Simulation summary

LuTaO<sub>4</sub> (lutetium tantalate) in P-4m2 was studied in HSE06@PBE, where its computed bandgap equals 4.51 eV.
Within LAK, Mo<sub>3</sub>WSe<sub>3</sub>S<sub>3</sub>Te<sub>2</sub> in Pm is found to have a computed bandgap of 0.60 eV.
Within PBEsol, BAl3As4 in Amm2 is found to have a computed bandgap of 0.40 eV.
Within LDA, α-molybdenum ditelluride (at 1.5 GPa) is found to have a computed bandgap of 0.47 eV. As measured, MoTe2 (2H, P63/mmc) at ambient pressure has a band gap of 1.0 eV.
Tl<sub>2</sub>TeCl<sub>6</sub> in Fm-3m (+1.5% biaxial strain in the (001) plane, other dimensions held) was studied in PBEsol, where its computed bandgap equals 2.20 eV.
Within PBEsol, a sheet of TaWS3Se (+1% uniaxial strain in its plane, at right angles to a shortest lattice vector) is found to have a computed bandgap of 0.00 eV.
Sn<sub>2</sub>SSe in Pmm2 was studied in revPBE, where its computed bandgap equals 0.00 eV.
Cs2MgH2F2 in I4/mmm (-3% uniaxial strain along [001]) was studied in HSE06@PBE, where its computed bandgap equals 5.06 eV.